{"compound": "CaBe2CS", "space_group": "P3m1", "method": "PBE", "a-axis length [Å]": 3.432, "unit-cell parameter c [Å]": 6.351, "mass density [g/cm3]": 2.619, "avg. NN distance r_NN [Å]": 2.032, "shortest nearest-neighbor distance [Å]": 1.728}
{"compound": "GeSi2O6", "space_group": "C2", "system": "point defect Al_Ge, on 1 of 4 sublattice sites", "method": "PBEsol", "a-axis length [Å]": 8.770, "lattice parameter b [Å]": 4.944, "unit-cell parameter c [Å]": 5.520, "⟨d_NN⟩ (dopant site, 4-fold coordination) [Å]": 1.745, "relative change in volume per atom [%]": 1.780}
{"compound": "Ga2TeSe", "space_group": "P-6m2", "method": "PBE+D3(BJ)", "a-axis length [Å]": 3.938, "unit-cell parameter c [Å]": 16.13, "mass density [g/cm3]": 5.306, "avg. NN distance r_NN [Å]": 2.512, "average bond length from Te to its 3 closest atoms [Å]": 2.640}
{"compound": "RuIr6", "space_group": "C2/m", "method": "PBEsol", "a-axis length [Å]": 8.547, "lattice parameter b [Å]": 3.823, "unit-cell parameter c [Å]": 6.045}
{"compound": "Cd3S2Se", "space_group": "P3m1", "method": "r²SCAN", "a-axis length [Å]": 4.219, "unit-cell parameter c [Å]": 20.68}
{"compound": "anatase-type SnO2", "space_group": "I4_1/amd", "system": "point defect F_O, on 1 of 20 sublattice sites", "method": "r²SCAN", "a-axis length [Å]": 4.015, "unit-cell parameter c [Å]": 10.38, "⟨d_NN⟩ (dopant site, 3-fold coordination) [Å]": 2.257, "relative change in volume per atom [%]": 2.473}
{"compound": "ZnSnN2", "space_group": "R3m", "method": "r²SCAN", "a-axis length [Å]": 3.391, "unit-cell parameter c [Å]": 16.43}
{"compound": "wurtzite BN", "system": "point defect C_N, on 1 of 18 sublattice sites", "method": "r²SCAN", "a-axis length [Å]": 2.552, "unit-cell parameter c [Å]": 4.228, "⟨d_NN⟩ (dopant site, 4-fold coordination) [Å]": 1.580, "relative change in volume per atom [%]": 0.844}
{"compound": "PbSi2Ge3", "space_group": "P3m1", "method": "PBE", "a-axis length [Å]": 4.127, "unit-cell parameter c [Å]": 10.34, "mass density [g/cm3]": 5.241, "avg. NN distance r_NN [Å]": 2.481, "shortest nearest-neighbor distance [Å]": 2.415}
{"compound": "InGa3N4", "space_group": "P3m1", "method": "PBEsol", "a-axis length [Å]": 3.264, "unit-cell parameter c [Å]": 10.71}
{"compound": "4H-Ag", "space_group": "P63/mmc", "system": "Au substituting for Ag (site 2 of 2), 6.25% Au", "method": "PBEsol", "a-axis length [Å]": 2.868, "unit-cell parameter c [Å]": 9.367, "⟨d_NN⟩ (dopant site, 12-fold coordination) [Å]": 2.869, "relative change in volume per atom [%]": 0.064}
{"compound": "Sc3Al2N5", "space_group": "C2/m", "method": "PBE", "a-axis length [Å]": 9.627, "lattice parameter b [Å]": 4.415, "unit-cell parameter c [Å]": 6.791, "mass density [g/cm3]": 4.136, "avg. NN distance r_NN [Å]": 2.090, "lattice angle β of the conventional cell [deg]": 133.9}